Computed values

1. In7Y [#225], neutral antisite In on the Y sublattice (In_Y), 32 atoms per supercell: r2SCAN+D3(BJ) density of electronic states g(E) within roughly 0.4 eV on either side of the Fermi level 0.470 states/eV per atom
2. Sn2ZnBeAs4 [#82], (100) surface, slab thickness = 14.3 Å: vdW-DF3-opt2 calculated Eg^dir 0.945 eV
3. TaRh2 [Pnma], (001) surface, 16.5 Å film: HISS density of electronic states g(E) within roughly 0.2 eV on either side of the Fermi level 0.378 states/eV per atom
4. Cu2BaGeS3Se [#1], neutral Se monovacancy (V_Se), vs. pure elements, 32 atoms/cell: vdW-DF2 (remark: doubtful: it includes the strain energy of another functional's geometry) formation enthalpy 0.6 eV
5. ordered Sn0.125Ge0.875Te [#6], neutral antisite Te on the Ge sublattice (Te_Ge) (site 1 of 5), 32 atoms per supercell: HSE calculated E_gap (HOMO-LUMO) 0.000 eV
6. chalcopyrite zinc tin diarsenide, Pt substituting for Sn (Pt_Sn), 1/8 substitution: r2SCAN+rVV10 (remark: doubtful) ΔE_sub 1.2 eV
7. PtTeSe4 [#2], two-dimensional structure, 1L nanosheet: HSE06+D3(BJ) electron affinity 4.5 eV
8. Ag3NaTe4O14 [#12]: GGA-PBEsol excess enthalpy over a mechanical mixture of Imma Ag2Te2O7 and Imma Na2Te2O7 -1.498 meV atom⁻¹